Within r2SCAN+SOC, the (11-20) surface of Ti2TaMo3 in P3m1 (6.8 Å film) is found to have a work function of 4.70 eV. Within r2SCAN+D3(BJ), the (010) surface of Zr2Ru3PdSi3 in Amm2 (21.7 Å film) is found to have a work function of 3.73 eV.